Computed values

Calculations on Ca2Mg3Zn (P63/mmc, #194) with r2SCAN yield an E_form of -0.15 eV/atom. Calculations on Sn5SiN8 (Pm, #6) with r2SCAN (remark: doubtful) yield an orientationally averaged effective hole mass (harmonic average) of 1.697 mₑ.